DFT results

r2SCAN+rVV10//rev-vdW-DF2 gives the reaction MoCp(CO)2(NO)(g) + 1/9 NH3(g) → Mo(s) + 5/6 CpH(g) + 17/6 CO(g) + 5/9 N2(g) + 1/6 H2O(g) (remark: this method missed its lab check, putting depositions too far uphill) an electronic reaction energy ΔE_r of 2.00 eV, a thermodynamic driving force as ΔG of reaction at 200 °C, each gas at 1 bar of -0.54 eV, a thermodynamic driving force as ΔG of reaction at 300 °C, each gas at 1 bar of -1.03 eV and a thermodynamic driving force as ΔG of reaction at 400 °C, each gas at 1 bar of -1.50 eV.